Calculated properties

| compound | space group | case | theory | calculated band gap [eV] |
|---|---|---|---|---|
| Cu2MgSiTe4 | I-42m | - | PBEsol+SOC | 0.47 |
| Zr2InMg | P4/mmm | lattice fixed to that of Zr2InAl | GGA-PBEsol | 0.00 |
| magnesium acetylide (MgC2) | P4_2/mnm | -0.5% isotropic strain within the (001) plane | M06-2X | 6.56 |
| SnPb2O6 | C2/m | - | GGA-PBEsol | 0.16 |